When gaseous Zr(NMe2)3(OSiH3) (name: tris(dimethylamido)(siloxo)zirconium) is calculated with ωB97M-V//ωB97X-D3(BJ) (remark: not checked against measurements; the ion is at best metastable), the EA_adiab is -0.31 eV and the anion vertical electron detachment energy (VEDE) is 0.70 eV.
We ran ωB97M-V//ωB97X-D3(BJ) on gaseous CuO (name: copper monoxide) (remark: unsure, as CCSD(T) disagrees) and found that its EA_adiab is 1.38 eV.
We ran PBE0-D3(BJ)//ωB97X-D3(BJ) on gaseous Ga(OH)(Me-amd)2 (name: bis(N,N'-dimethylacetamidinato)(hydroxo)gallium) (remark: not checked against measurements; the ion is at best metastable; a dipole-bound anion wouldn't show in this basis) and found that its adiabatic EA with rearrangement of the anion is -0.13 eV.
We ran r²SCAN-D4//ωB97X-D3(BJ) on gaseous Nb(SH)3 (name: tris(sulfanyl)niobium) (remark: not checked against measurements; the neutral has a lower form; this method's vertical and adiabatic electronic energies are in an impossible order, so at least one is poor) and found that its adiabatic EA with rearrangement of the anion is 3.10 eV.
We ran CCSD(T)//ωB97X-D3(BJ) on gaseous Zr(O)H (name: hydridooxozirconium) (remark: spin-contaminated) and found that its EA_adiab is 1.38 eV.
We ran B2GP-PLYP-D3(BJ)//ωB97X-D3(BJ) on gaseous SnMe3(NiPr2) (name: (diisopropylamido)trimethyltin) (remark: not checked against measurements; the ion is at best metastable) and found that its EA_adiab is -0.58 eV and its anion vertical electron detachment energy (VEDE) is 0.86 eV.
We ran ωB97M-V//ωB97X-D3(BJ) on gaseous Ti(OMe)3(SMe2) (name: (dimethyl sulfide)trimethoxotitanium) (remark: not checked against measurements) and found that its EA_ad (anion is a loosely bound fragment complex) is 0.05 eV.
When gaseous CrO2I2 (name: diiododioxochromium) is calculated with B2GP-PLYP-D3(BJ)//ωB97X-D3(BJ) (remark: not checked against measurements; the double hybrid and the other functionals disagree; spin-contaminated; this method's vertical and adiabatic electronic energies are in an impossible order, so at least one is poor), the EA_adiab is 1.06 eV.